When a surface Al atom (bonded to 3 O, and to N of the adsorbate; 0.3 Å above the adsorbate-free surface's top heavy atom) beside intact adsorbed MeNH2 on clean α-Al2O3(0001) surface (adsorbed at a surface density of 0.73 × 10¹⁴ per cm²) is calculated with r2SCAN+rVV10, the bond distance R(Al–O) is 1.72 angstrom and the Al–N(ads) bond length is 1.96 angstrom.